formula	space group	case	method	remark	result
dipotassium pentaselenide (K2Se5)	C2/m	-	LAK	doubtful: it includes the strain energy of another functional's geometry	ΔE_f -0.66 eV/atom
Bi3InSe6	P21/m	(010) surface, 4.1 Å film	r²SCAN	-	electron affinity χ 4.34 eV
AgGaTe2	I-42d	Cr substituting for Ag, 1 in 8	r²SCAN	-	total magnetization of the cell 4.998 Bohr magnetons; maximum site-projected spin moment 4.173 Bohr magnetons
CoAl11	P-3m1	Pt_Co defect, 1 in 4	HSE	doubtful	total magnetization of the cell 3.881 Bohr magnetons
Cd4Hg2S3Te3	P1	neutral Te_Cd defect (site 2 of 4), 24-atom cell, from the pure elements	PET-OMat-S (machine-learned potential)	-	formation energy E_f 2.22 eV
MnAu8Cu2	C2/m	-	GGA-PBEsol	-	magnetic moment per atom 0.37 μB per atom
K2BaMgP2O8	P-3m1	Sn_P defect, 1 in 6	HSE06@PBE	-	calculated largest gap near E_F 3.650 eV; calculated HOMO-LUMO gap 2.116 eV; total magnetization of the cell 1 Bohr magnetons; maximum site-projected spin moment 0.341 Bohr magnetons
InGa2AlP2As2	Fmm2	-	HSE	-	D_calc 4.482 g cm⁻³; mean NN distance 2.419 Å; lattice parameter a 8.009 Å; cell parameter along the b axis 8.029 Å; cell parameter along the c axis 11.36 Å; average distance from Ga to its 4 nearest neighbors 2.429 Å